Computed values

compound & space group & case & method & result \\
\hline
Mn$_2$Fe$_3$ & Fmmm & at 3 GPa & DFT (PBEsol) & longest distance from Mn to its first shell of neighbours 2.414 Å; change in volume -1.219 % \\
MnO & Cmc21 & - & hybrid DFT (HSE06) & longest distance from Mn to its first shell of neighbours 2.050 Å \\
FeMn3B2 & Fmm2 & - & DFT (r2SCAN) & longest distance from Mn to its first shell of neighbours 2.732 Å \\
Ti$_7$MnGe$_4$ & C2/m & +1.6% biaxial strain in the (001) plane & DFT (PBEsol) & longest distance from Mn to its first shell of neighbours 2.580 Å; strain normal to the (001) plane -0.736 % \\
FeB-type MnB & Pnma & -1% biaxial strain in the (100) plane & DFT (r2SCAN) & longest distance from Mn to its first shell of neighbours 2.207 Å; strain normal to the (100) plane 0.827 % \\
Mn$_5$Si & Cmmm & at 8 GPa & DFT (PBEsol) & longest distance from Mn to its first shell of neighbours 2.380 Å; change in volume -2.823 % \\
Cr$_2$Mn & Cmcm & -0.8% biaxial strain in the (010) plane & DFT (r2SCAN) & longest distance from Mn to its first shell of neighbours 2.798 Å; strain normal to the (010) plane 0.684 % \\
MnAlSn & Pnma & - & hybrid DFT (HSE06) & longest distance from Mn to its first shell of neighbours 3.260 Å \\